- In$_2$F$_3$ (#12): GW (G0W0@r²SCAN) theoretical band gap 2.66 eV